Simulation summary

compound  space group  system  method  remark  formation energy E_f [eV]
Ti3Ta2NbRu6  I4mm  neutral Ru-site vacancy (site 1 of 3), 24-atom cell, μ_i = μ_i(pure element)  LDA  doubtful: it includes the strain energy of another functional's geometry  2.18
Hf5Sb3  Fmmm  neutral Hf interstitial, Hf-rich environment, 32 atoms per supercell  MACE-MPA-0 (machine-learned potential)  -  3.81
Y3NbO7  C2221  neutral Nb vacancy, 44-atom cell, from the pure elements  WC  doubtful: it includes the strain energy of another functional's geometry  15.93
Ta6CoSn2  P31m  neutral H interstitial defect, 27-atom cell, μ_i = μ_i(pure element)  HSE  doubtful: it includes the strain energy of another functional's geometry  -0.03
CaLaY2Ru  P4/mmm  neutral La vacancy, 30-atom cell, from the pure elements  AM05  doubtful: it includes the strain energy of another functional's geometry  2.54
Cd2OS  Pnma  neutral S-site vacancy, 32-atom cell, μ_i = μ_i(pure element)  MACE-MPA-0 (machine-learned potential)  -  1.73
Ag5Cu2  I4/mmm  neutral Ag-site vacancy (site 3 of 3), Ag-rich environment, 35 atoms per supercell  r²SCAN  -  0.84
Au3Ag2In3  C2/m  neutral Au-on-In antisite defect (next to 3 Ag, 5 Au and 2 In), 24-atom cell, μ_i = μ_i(pure element)  r²SCAN  -  0.29
CsMg2Cd2As3  P4mm  neutral Cs-site vacancy, 32-atom cell, μ_i = μ_i(pure element)  GGA-PBEsol  -  2.81
Ti4C3N  Pm-3m  neutral C-on-N antisite defect, 32-atom cell, μ_i = μ_i(pure element)  LAK  doubtful: it includes the strain energy of another functional's geometry  1.93
Ba2SrInO  P4/mmm  neutral Ba vacancy, 40-atom cell, from the pure elements  optB88-vdW  -  1.48
YC2  C2/m  neutral C-site vacancy (next to 1 C), Y-rich environment, 24 atoms per supercell  LDA  doubtful: it includes the strain energy of another functional's geometry  0.67